DFT results

S5 Se1 Zn6 (P3m1, no. 156), under biaxial strain of -1% in the (0001) plane by GGA-PBE -> computed direct band gap 1.672 eV
Mg2WB6 (P6/mmm) by WC -> average DOS within approximately ±0.2 eV of the Fermi level 0.247 states/eV per atom
BaLaCo2O6 (barium lanthanum cobalt oxide) (P4/mmm, no. 123), (001) plane strained biaxially by +2%, remaining dimensions unchanged by GGA-PBEsol -> average DOS within approximately ±0.2 eV of the Fermi level 0.797 states/eV per atom, spin polarisation near the Fermi level -75.21 %, average in-plane stress (σxx + σyy)/2 (tensile > 0) 7.103 GPa
TiWTe8 (titanium tungsten telluride) (P422, no. 89) by r²SCAN (remark: doubtful: it includes the strain energy of another functional's geometry) -> ΔEf -0.2 eV/atom